Calculated properties

We ran r²SCAN on an extra La atom in fluorosilicate glass (SiOF) with 7% F (charge +1, mean over cells) (remark: not checked against measurements; the glass is a bond-switching model; charge or spin leaves the guest in some cells; a lower path may be missing) and found that its barrier to diffuse 10 Å from its lowest-energy site is 2.29 eV.
When an additional copper atom in the amorphous La2Hf2O7 matrix (net charge +1, mean of the cells) is calculated with r²SCAN (remark: not checked against measurements; a learned potential made the glass), the barrier to diffuse 10 Å from its lowest-energy site is 1.72 eV.
We ran r²SCAN+rVV10 on r²SCAN geometries on an additional bismuth atom in the amorphous Si3N4 matrix (net charge +1, mean of the cells) (remark: not checked against measurements; a learned potential made the glass; the guest binds to a flaw of the glass in some cells; a lower path may be missing) and found that its barrier to diffuse 10 Å from its lowest-energy site is 5.65 eV.
We ran r²SCAN+rVV10 on r²SCAN geometries on an extra Ru atom in amorphous GeSe2 (charge 0, mean over cells) (remark: not checked against measurements; a learned potential made the glass; a saddle is unconfirmed; the guest binds to a flaw of the glass in some cells; an electronic state is unsure; a lower path may be missing) and found that its barrier to diffuse 10 Å from its lowest-energy site is 3.18 eV.
We ran r²SCAN on an interstitial Ru in porous organosilicate glass (SiCOH) (methyl:Si ratio 2:3) (net charge +1, mean of the cells) (remark: not checked against measurements; the glass is a bond-switching model; a saddle is unconfirmed) and found that its barrier to diffuse 10 Å from its lowest-energy site is 0.90 eV.
We ran r²SCAN+rVV10 on r²SCAN geometries on an extra Sb atom in hydrogenated amorphous silicon carbonitride (SiCN:H) with 39% H (charge 0, mean over cells) (remark: not checked against measurements; the glass is a bond-switching model; charge or spin leaves the guest in some cells) and found that its barrier to diffuse 10 Å from its lowest-energy site is 2.62 eV.
When an additional iridium atom in the amorphous HfSiO4 matrix (net charge +1, mean of the cells) is calculated with r²SCAN+rVV10 on r²SCAN geometries (remark: not checked against measurements; a learned potential made the glass), the barrier to diffuse 10 Å from its lowest-energy site is 2.49 eV.
We ran HSE06 on r²SCAN geometries on an extra In atom in amorphous Ta2O5 (charge +3, mean over cells) (remark: not checked against measurements; a learned potential made the glass) and found that its barrier to diffuse 10 Å from its lowest-energy site is 2.11 eV.
We ran HSE06 on r²SCAN geometries on an added ruthenium atom in borosilicate glass with B:Si = 4:15 (net charge 0, mean of the cells) (remark: not checked against measurements; the glass is a bond-switching model) and found that its barrier to diffuse 10 Å from its lowest-energy site is 0.98 eV.
When an additional yttrium atom in the amorphous Al2O3 matrix (net charge +3, mean of the cells) is calculated with HSE06 on r²SCAN geometries (remark: not checked against measurements; a learned potential made the glass; a lower path may be missing), the barrier to diffuse 10 Å from its lowest-energy site is 4.90 eV.
When a single Mg impurity atom in a bond-switched amorphous SiO2 network at ordinary density (net charge +2, mean of the cells) is calculated with DD-PBE0 on r²SCAN geometries (remark: not checked against measurements; the glass is a bond-switching model), the barrier to diffuse 10 Å from its lowest-energy site is 1.18 eV.
When an extra Ge atom in hydrogenated amorphous silicon carbonitride (SiCN:H) with 39% H (charge 0, mean over cells) is calculated with r²SCAN (remark: not checked against measurements; the glass is a bond-switching model; a lower path may be missing), the barrier to diffuse 10 Å from its lowest-energy site is 2.94 eV.
We ran r²SCAN on an additional sodium atom in an amorphous SiOCN matrix containing 11% hydrogen (net charge +1, mean of the cells) (remark: not checked against measurements; the glass is a bond-switching model) and found that its barrier to diffuse 10 Å from its lowest-energy site is 0.88 eV.
When an interstitial Ca in organosilicate glass (SiCOH) where methyl groups number one-third of the Si atoms (net charge +2, mean of the cells) is calculated with r²SCAN (remark: not checked against measurements; the glass is a bond-switching model), the barrier to diffuse 10 Å from its lowest-energy site is 1.25 eV.
When an additional sodium atom in the amorphous La2Si2O7 matrix (net charge +1, mean of the cells) is calculated with r²SCAN+rVV10 on r²SCAN geometries (remark: not checked against measurements; a learned potential made the glass), the barrier to diffuse 10 Å from its lowest-energy site is 1.90 eV.
We ran r²SCAN+rVV10 on r²SCAN geometries on interstitial Na in Si-rich a-SiN:H (13 at.% H) (net charge 0, mean of the cells) (remark: not checked against measurements; the glass is a bond-switching model; charge or spin leaves the guest in some cells; a lower path may be missing) and found that its barrier to diffuse 10 Å from its lowest-energy site is 2.53 eV.
When an extra Na atom in OSG (SiCOH) with a methyl group on every Si (net charge 0, mean of the cells) is calculated with r²SCAN (remark: not checked against measurements; the glass is a bond-switching model; charge or spin leaves the guest in some cells), the barrier to diffuse 10 Å from its lowest-energy site is 0.57 eV.
When an extra Al atom in amorphous TeO2 (charge +3, mean over cells) is calculated with HSE06 on r²SCAN geometries (remark: not checked against measurements; a learned potential made the glass; a saddle is unconfirmed; a lower path may be missing), the barrier to diffuse 10 Å from its lowest-energy site is 3.01 eV.
We ran HSE06 on r²SCAN geometries on an extra Mo atom in organosilicate glass (SiCOH) with one methyl group to three Si (charge 0, mean over cells) (remark: not checked against measurements; the glass is a bond-switching model; a saddle is unconfirmed; a lower path may be missing) and found that its barrier to diffuse 10 Å from its lowest-energy site is 2.33 eV.
When an additional aluminum atom in the amorphous TiO2 matrix (net charge +3, mean of the cells) is calculated with HSE06 on r²SCAN geometries (remark: not checked against measurements; a learned potential made the glass), the barrier to diffuse 10 Å from its lowest-energy site is 2.37 eV.
We ran r²SCAN+rVV10 on r²SCAN geometries on an additional rubidium atom in the amorphous SiO2 matrix (net charge +1, mean of the cells) (remark: the same calculation in r2SCAN missed its lab check; a learned potential made the glass) and found that its barrier to diffuse 10 Å from its lowest-energy site is 1.05 eV.
When an additional ruthenium atom in the amorphous Hf2Si2O5N2 matrix (net charge 0, mean of the cells) is calculated with HSE06 on r²SCAN geometries (remark: not checked against measurements; a learned potential made the glass), the barrier to diffuse 10 Å from its lowest-energy site is 2.74 eV.
When an interstitial Zn in organosilicate glass (SiCOH) where methyl groups number one-third of the Si atoms (net charge 0, mean of the cells) is calculated with HSE06 on r²SCAN geometries (remark: not checked against measurements; the glass is a bond-switching model), the barrier to diffuse 10 Å from its lowest-energy site is 0.73 eV.
When an interstitial metal atom, La, in organosilicate low-k dielectric (SiCOH) with [CH3]/[Si] = 2/3 (net charge +1, mean of the cells) is calculated with PBEsol on r²SCAN geometries (remark: not checked against measurements; the glass is a bond-switching model; charge or spin leaves the guest in some cells; a saddle is unconfirmed; a lower path may be missing), the barrier to diffuse 10 Å from its lowest-energy site is 3.51 eV.